First-principles data

Compound, Functional, Remark, Adsorption free energy in the harmonic approximation at 200 °C and 10 Pa [eV], Adsorption free energy in the harmonic approximation at 300 °C and 10 Pa [eV], Adsorption free energy in the harmonic approximation at 400 °C and 10 Pa [eV]
SiF4 on the (211) surface of iridium, optB88-vdW//rev-vdW-DF2, the same calculation in rev-vdW-DF2 missed its lab check on binding energies, 0.74, 0.95, 1.15
MoOCl2 on the (321) surface of molybdenum, RPBE//rev-vdW-DF2, "the same calculation in rev-vdW-DF2 missed its lab check on binding energies; some starts fell apart, so it may be short-lived", -2.92, -2.62, -2.32
RuCl2(CO)3 adsorption on Ru/Si-terminated CsCl-type RuSi(110), RPBE//rev-vdW-DF2, the same calculation in rev-vdW-DF2 missed its lab check on binding energies, 0.25, 0.54, 0.83
AlH(N(CH3)2)2 adsorbed on Al-terminated Al3Ti(110), RPBE//rev-vdW-DF2, the same calculation in rev-vdW-DF2 missed its lab check on binding energies, 0.06, 0.37, 0.69
CH2CCH2 adsorbed on Si-terminated IrSi(011) (axes b < a < c), RPBE//rev-vdW-DF2, the same calculation in rev-vdW-DF2 missed its lab check on binding energies, 0.49, 0.77, 1.05
CpH* on Ru(10-11), rev-vdW-DF2, "this method missed its lab check on binding energies; some starts fell apart, so it may be short-lived", -1.42, -1.13, -0.85
CH3NC(CH3)NCH2* on the Ni-terminated δ-Ni2Si(100) surface (axes b < a < c), r2SCAN+rVV10//rev-vdW-DF2, the same calculation in rev-vdW-DF2 missed its lab check on binding energies, -1.64, -1.34, -1.05
AlCl on the (111) surface of rhodium, optB88-vdW//rev-vdW-DF2, the same calculation in rev-vdW-DF2 missed its lab check on binding energies, -2.12, -1.88, -1.65
Si-terminated HfSi(210) slab with CH3Cl adsorbed (bulk axes b < c < a), rev-vdW-DF2, this method missed its lab check on binding energies, 0.32, 0.54, 0.75
H2 on Si-terminated Mo5Si3(110), rev-vdW-DF2, this method missed its lab check on binding energies, 0.63, 0.76, 0.88
SiBr2Cl2 on Si-terminated NbSi2(10-12), rev-vdW-DF2, this method missed its lab check on binding energies, 0.84, 1.09, 1.35
SiI2 on the (111) surface of copper, r2SCAN+rVV10//rev-vdW-DF2, "the same calculation in rev-vdW-DF2 missed its lab check on binding energies; some starts fell apart, so it may be short-lived", -1.48, -1.22, -0.96
(CH3)3CNH2 on the (111) surface of nickel, optB88-vdW//rev-vdW-DF2, the same calculation in rev-vdW-DF2 missed its lab check on binding energies, -0.01, 0.26, 0.52
Al(C2H5)2Cp adsorbed on Al-terminated Al3Ta(110), optB88-vdW//rev-vdW-DF2, "the same calculation in rev-vdW-DF2 missed its lab check on binding energies; some starts fell apart, so it may be short-lived", 0.38, 0.67, 0.94
CoCl2 on the mixed cobalt/silicon-terminated CoSi (100) surface, optB88-vdW//rev-vdW-DF2, the same calculation in rev-vdW-DF2 missed its lab check on binding energies, -2.46, -2.18, -1.90
CH2CHCCH on the mixed aluminum/rhodium-terminated RhAl (110) surface, rev-vdW-DF2, this method missed its lab check on binding energies, -0.93, -0.63, -0.33